First-principles data

compound & space group & functional & difference between the lowest direct and fundamental band gaps (E_dir − Eg) in DD-r2SCANH [eV] \\
\hline
Si3As2 & #194 & DD-r2SCANH with spin-orbit coupling & 0.00 \\
Si3P2H6 & I213 & DD-r2SCANH & 0.07 \\
BaO & P-43m & DD-r2SCANH with spin-orbit coupling & 0.00 \\
Rb2TlInO4 (rubidium thallium indium oxide) & #82 & DD-r2SCANH with spin-orbit coupling & 0.00 \\
3C-AlN & - & DD-r2SCANH & 1.00 \\
ZnAl2Se4 (zinc aluminum selenide) & #227 & DD-r2SCANH with spin-orbit coupling & 0.00 \\
CaSeO4 & Cmce & DD-r2SCANH with spin-orbit coupling & 0.26 \\
Ca2SnS4 & Fd-3m & DD-r2SCANH with spin-orbit coupling & 0.00 \\
SrZrO3 (strontium zirconium oxide) & #62 & DD-r2SCANH with spin-orbit coupling & 0.03 \\
Mg2NbN3 (magnesium niobium nitride) & #38 & DD-r2SCANH with spin-orbit coupling & 0.75 \\
Bi2O3 & P32 & DD-r2SCANH with spin-orbit coupling & 0.03 \\
K4MnGa3O8(OH)4 & P-4 & DD-r2SCANH with spin-orbit coupling & 0.09 \\
B14Se5 & #8 & DD-r2SCANH with spin-orbit coupling & 0.20 \\
La4SbO4I & #12 & DD-r2SCANH with spin-orbit coupling & 0.09 \\
hexagonal Y2O3 & #164 & DD-r2SCANH with spin-orbit coupling & 0.38 \\
beta-Ca2SiO4 & P21/c & DD-r2SCANH & 0.00 \\
Ga3VO7 (gallium vanadium oxide) & #160 & DD-r2SCANH with spin-orbit coupling & 0.02 \\
NaTlBr4 (sodium thallium bromide) & #19 & DD-r2SCANH with spin-orbit coupling & 0.00 \\
Ge3N4 & Imma & DD-r2SCANH with spin-orbit coupling & 0.00 \\
orthorhombic Pb3O4 & Pbam & DD-r2SCANH with spin-orbit coupling & 0.00 \\
AlPO4 & P-4m2 & DD-r2SCANH & 0.03 \\